According to HSE06 (partly with r2SCAN force constants) + T-matrix, a W-on-Ga substitution in wurtzite GaN [P63mc] (charge state +3) (remark: not checked against measurements; the defect's scattering is probably a little low; a charged defect's resonance can depend on the cell's size; from a small supercell, whose images affect the defect strongly) has a frequency of the lowest phonon-scattering resonance, sharp or broad, determined from scattering phase shifts of 3.9 THz.

According to DFT-r2SCAN, BaF2 [Fm-3m] (fluorite structure, (001)[110] shear, other stress components relaxed) has a volumetric strain at a shear strain of 1.4% of 0.0 %, a volumetric strain at a shear strain of 3.5% of 0.0 %, a volumetric strain at a shear strain of 7% of 0.0 %, a volumetric strain at a shear strain of 10.5% of 0.1 %, a volumetric strain at a shear strain of 14% of 0.1 % and a volumetric strain at a shear strain of 17.5% of 0.2 %.

At the PBEsol ΔSCF on HSE06 geometries level, an N atom (bonded to 2 Si at 1.62 to 1.69 Å with an angle of 117°; 2.4 Å from the defect's centre; 3.9 Å into the amorphous Si3N4 from the interface at the N face (000-1) of Al0.25Ga0.75N) at interstitial H (charge -1; 5.4 Å into the amorphous Si3N4 from the interface at the N face (000-1) of Al0.25Ga0.75N) in a stack of Al0.25Ga0.75N capped with Si3N4 on its polar surfaces (remark: atoms' shifts narrowly missed their lab check; one small model of the interface; includes a wider rearrangement of the stack) shows a N 1s chemical shift relative to the same atom in the absence of the defect of -2.07 eV, a contribution of initial-state effects to the nitrogen 1s XPS shift compared with the same atom without the defect of -2.03 eV and a final-state relaxation contribution to the N 1s BE shift vs. the same atom with no defect of -0.04 eV.

According to RPBE//rev-vdW-DF2, Ru(CH2CHCH2)2(cod) adsorbed on Ru(0001) precovered with 10.1 H per nm² (1.59 nm² cell, cod: 1,5-cyclooctadiene) (remark: the same calculation in rev-vdW-DF2 missed its lab check on clean surfaces; it may split as it lands; the search may have missed a lower arrangement of the layer) has an E_ads − E_ads(clean surface), positive if weaker of 0.09 eV.

At the r2SCAN molecular dynamics level, one impact of a neutral 25 eV Xe atom on Si(100)-(2×1), with one Br on each dimer atom (incident along the normal, aimed at a point 0.1 Å from the highest Si atom, on a line that passes 0.77 Å from Br 2.1 Å above the top and 0.10 Å from Si at the top, slab at 0 K, depths below the host's highest atom, negative above it) (remark: one trajectory, not a mean) shows a depth of the impinging particle after 1.3 fs of simulation time of -6.27 Å, a depth of the impinging particle after 11.6 fs of simulation time of -5.65 Å, a depth of the impinging particle after 22.3 fs of simulation time of -5.00 Å, a depth of the impinging particle after 33.3 fs of simulation time of -4.35 Å, a depth of the impinging particle after 45.8 fs of simulation time of -3.72 Å and a depth of the impinging particle after 48.8 fs of simulation time of -3.60 Å.

According to ωB97M-V//ωB97X-D3(BJ), the gas-phase dissociation CrO2H(NMe2)⁻ → Cr(O)H(NMe2) + O⁻ (remark: not checked against measurements; unsure, as CCSD(T) disagrees; the double hybrid and the other functionals disagree) has a ΔE of dissociation at 0 K of 5.60 eV.

At the r2SCAN+rVV10 level, the reaction NH3(g) → NH2* + H* (dissociative adsorption) at the two atoms of one dimer (bare Si and bare Si) on otherwise H-covered 2×1 surface of 3C-SiC(001) (slab model with a 1.52 nm² lateral cell) shows an interatomic distance of the newly created N-Si bond in the reaction product of 1.71 Å and an interatomic distance of the newly created H-Si bond in the reaction product of 1.49 Å.

According to DFT-r2SCAN, a-Al2O3/a-InGa3Zn2O8 interface with a nearby oxygen vacancy (1.7 Å into the amorphous InGa3Zn2O8 from interface 2, total charge +2, reaction: H in the O vacancy + H on a nearby anion → the vacancy + H2) (remark: one path at one site in one model; may include a change elsewhere in the stack; the top is that of the reactants' approach, before the bond breaks; the reactants have a lower arrangement; not checked against measurements) has an activation energy of the forward reaction of 0.19 eV.

At the rev-vdW-DF2//r2SCAN+rVV10 level, the reaction O-SiMe3* + Ti(OiPr)4 → O-Ti(OiPr)3* + SiMe3(OiPr) (inhibitor's displacement; following O-H* + SiMe3(NMe2) → O-SiMe3* + HNMe2; the grafted Si is bonded to one O of the surface) on α-cristobalite SiO2(101) with 4.9 single silanols per nm² (1.63 nm² cell) (remark: not checked against measurements) shows a ΔE_ads before reaction (negative if bound) of -1.35 eV, an E_rxn (separated products vs. separated reactants) of -0.43 eV, an overall reaction energy at the best site found, separated reactants to separated products of -0.63 eV, a reaction energy from separated reactants to adsorbed products, before desorption of -0.68 eV and an energy needed to release the adsorbed product into the gas phase of 0.25 eV.

At the LAK with a full core hole on r2SCAN geometries level, an O atom (neighbours Ga at 1.86 Å (which has 3 O), In at 2.06 Å (5 O), In at 2.11 Å (5 O); 2.39 Å from the defect) at an O vacancy (charge 0; the missing O was bonded to 2 In and 1 Ga; nearest metals Ga at 1.6 Å, In at 1.9 Å, In at 2.6 Å, Ga at 3.1 Å and In at 3.6 Å) in amorphous In-Ga-O with In:Ga = 2:1 (1 eV line broadening, absolute energy scale set by the measured peak of ZnO) (remark: not checked against measurements; a learned potential made the glass) shows an O K-edge absorption intensity at the top of peak 1 of 3 (as a cross section) of 0.76 Mb, an O K-edge XAS peak cross-section (peak 2 of 3) of 0.88 Mb and a σ_abs at the 3rd of 3 O K-edge peaks of 0.39 Mb.

According to DFT-r2SCAN, an O atom (bonded to 2 Ga and 1 Zn; 2.88 Å from the defect) at an O vacancy holding two H (charge 0; as two H on metals; the missing O was bonded to 3 Ga; nearest metals Ga at 2.1 Å, Ga at 2.3 Å, Ga at 2.9 Å, Zn at 3.0 Å and Ga at 3.2 Å) in amorphous oxide with a metal composition of In:Ga:Zn = 1:4:1 (remark: such values missed their lab check; a learned potential made the glass; includes a lasting rearrangement of the glass) has a ¹⁷O C_Q of 5.42 MHz and a η_Q of 0.36.

According to PBE0-D3(BJ) on r2SCAN+rVV10 geometries, the reaction La-O + H2 → La-H + H-O of one molecule with one La-O bond in La2Si2O7 glass (single representative site, r(La–O) = 2.53 Å, 8 O on the attacked La, 4 La on the leaving O, angles to the bond 93°/103°/111°) (remark: the same calculation in r2SCAN+rVV10 missed its lab check on reaction energies; a learned potential made the glass; other bonds change too; the search is unsure in glasses with a metal; counted from a lower form of the glass) has an overall reaction energy from the free gas molecule and guest-free glass to the product (negative if downhill) of 1.70 eV.

According to harmonic transition-state theory on optB88-vdW//rev-vdW-DF2, Si3H8* → SiH3SiH2SiH2* + H* on I-precovered, Si-terminated NbSi2(10-12) (5.2 I/nm²) (slab area 1.53 × 10⁻¹⁴ cm² per cell) (remark: the same calculation in rev-vdW-DF2 missed its lab check on clean surfaces' barriers; an adsorbed state may be short-lived; the surface itself rearranges; the layer rearranges into a higher form than its reference, and a lower one may exist; no saddle, as the path falls straight to the products) has a log10 k_fwd (s⁻¹) at 200 °C of 9.2, a log10 k_fwd (s⁻¹) at 300 °C of 9.5 and a log10 k_fwd (s⁻¹) at 400 °C of 9.7.

At the PBE0-D3(BJ)/SMD//B3LYP-D4 level, the Si–O bond-breaking reaction in H3PO4-assisted aqueous hydrolysis of a low-k organosilicate, modeled by the Si(CH3)F2-OSiH3 cluster (1 M etchant, 3 more waters treated explicitly, associative channel) (remark: this method missed its lab check; the change with temperature is unreliable) shows a log₁₀(k_TST/s⁻¹) per bond (80 °C, [etchant] = 1 M) of 2.5 and a log₁₀(k_TST/s⁻¹) per bond (160 °C, [etchant] = 1 M) of 2.5.

According to ωB97X-D3(BJ), gaseous CrO2(OEt)2⁻ (doublet, anion of: diethoxodioxochromium) has a zero-point energy correction of 4.013 eV.

According to DFT-r2SCAN, N on O's site next to Sc on Hf's site in HfO2 [Pca21] (charge +1, at a 3-fold site of O, C1 symmetry) has a bond length r(N–O) in the defect centre of 1.407 Å and a net spin magnetic moment of 1 Bohr magnetons.

At the rev-vdW-DF2 + harmonic transition-state theory level, outward O diffusion at RuAl(110) (Al/Ru termination) (least strongly bound atom of the O adlayer (10.5 nm⁻², 8 per cell), from its lowest-energy site within 2.15 Å below the surface to its lowest-energy adsorption site, other adatoms remaining on the surface) (remark: not checked against measurements; the saddle leads to a state with another adatom moved) shows a lg(k/s⁻¹) at 200 °C of 8.1, a lg(k/s⁻¹) at 300 °C of 8.9 and a lg(k/s⁻¹) at 400 °C of 9.5.

According to RPBE on r2SCAN geometries, vacancy-mediated migration of Ge in WC [P-6m2] (on the W sublattice, in a pair with one W vacancy) (remark: the same calculation in r2SCAN missed its lab check) has a diffusion activation energy at constant vacancy concentration of 2.61 eV.

According to PW6B95-D3(BJ)//ωB97X-D3(BJ), the gas-phase reaction Rh(acac) + H2S → RhH(acac)(SH) (acac: acetylacetonate) (remark: the same calculation in ωB97M-V missed its lab check on activation energies; a ground state's spin is unsure) has a ΔH_TS (298 K, singlet, step 2 of 2, vs. separated reactants) of -113.7 kJ mol⁻¹.

According to r2SCAN ΔSCF on r2SCAN+rVV10 geometries, an F atom (bonded to W, and to Ta of the surface; F-W 2.02 Å, F-surface Ta 2.33 Å) of intact adsorbed WF6 on distorted cubic TaN(100) without adsorbates (areal coverage of 0.65 per square nanometer) (remark: its lab check passed, but had no case like this; the thin slab distorts; the surface is metastable, as it has a lower form; a lower magnetic state wasn't used; the slab is probably too thin, so it may be 0.4 eV off; a bond of the surface opens) has a F 1s core-level binding energy relative to E_F (calibrated against one experimental peak) of 684.35 eV.

At the r2SCAN+rVV10 level, a free-standing (111) slab of polar orthorhombic (Pca21) HfO2 with 6 cation layers (polar direction c, 1×2 lateral cell, positive face capped with 2 OH⁻ and negative face with 2 H⁺, 2 La atoms on the Hf sublattice and 1 vacant O site per 90 Å² cell, dopants confined to the outermost cation layer of the negative-polarity face) (remark: not checked against measurements; includes a lasting rearrangement of the host; sensitive to the arrangement of H) shows a doping-induced shift of the vacuum level at the positive polar face relative to that at the negative polar face of 0.60 eV.

At the HSE06-D3//r2SCAN+rVV10 level, HNMe2 adsorbed on fluorinated bixbyite Y2O3(111), with 9.3 F per nm² (0.52 intact molecules per nm²) (remark: not checked against measurements; one of several forms of this termination) shows an electronic adsorption energy ΔE_ads, exothermic negative of -1.15 eV.

At the one-shot HSE06 on r2SCAN+rVV10 orbitals and geometries level, a slab model of the monoclinic Hf0.5Zr0.5O2 (001) surface (P21/c, free-standing, 6 cation layers) (Hf and Zr in alternate planes, 2×1 cell, bare, doped with 1 Ca for Hf and 1 O vacancy per 53 Å² cell, dopants in the second cation layer at the face with the lower vacuum level before doping) (remark: not checked against measurements) shows an E_sol per Ca (rocksalt CaO → monoclinic HfO2) of 0.478 eV per Ca.

At the ωB97M-V/C-PCM//B3LYP-D4 level, the aqueous cleavage of the In-O bond of InCl2(H2O)-OIn(OH)2(H2O) (a cluster model of In2O3) by OH⁻ (3 further explicit waters, etchant at 1 mol/L, hydrolysis) (remark: this method missed its lab check; the metal has fewer neighbors than in many solids, so may react far more easily than its film; the metal may hold too few waters; ωB97M-V's barriers on metals are below measured ones; forms with a further bridge, which can be much lower, were left out) shows a ΔG‡ at 25 °C (maximum rise in G from the reactants or any prior minimum) of 33.0 kJ mol⁻¹ and a log₁₀(k_TST/s⁻¹) per bond (25 °C, [etchant] = 1 M) of 7.0.